Calculated properties

Formula; System; Functional; Remark; Base-10 logarithm of the per-site net rate in s⁻¹ at 150 °C, assuming no competing reactions; Base-10 logarithm of the per-site net rate in s⁻¹ at 250 °C, assuming no competing reactions; Base-10 logarithm of the per-site net rate in s⁻¹ at 350 °C, assuming no competing reactions
a-SiO₂ with a surface OH coverage of 4.1 per nm²; "reaction O-H* + Ru(dmbd)(CO)3 → O-Ru(CO)3(dmbd·H)* (Ru(dmbd)(CO)3 = tricarbonyl(2,3-dimethylbutadiene)ruthenium) at a full inhibitor layer of butylphosphonic acid (bound by BuPO3H2 + OH* → PC4H10O3* + H2O; 3.4 per nm²), 1.45 nm² supercell, gas pressure 10 Pa"; transition-state theory on HSE06-D3(BJ)//r2SCAN+rVV10; "not checked against measurements; from a constrained structure, not a true saddle; one patch of a glass that a learned potential made; the final products' energy is unknown; the slab has a lower form; with estimated vibrations"; -58.3; -47.4; -39.9